{"formula": "tetragonal MgAg2SiTe4", "sg": "I-42m", "case": "ε_biax = -3% in the (100) plane", "xc": "r2SCAN", "lowest optical phonon at the zone centre (negative if imaginary) [cm⁻¹]": 27.17}
{"formula": "cubic La3AlO", "sg": "Pm-3m", "xc": "PBEsol+D3(BJ)", "remark": "without LO-TO splitting", "top optical phonon [cm⁻¹]": 399}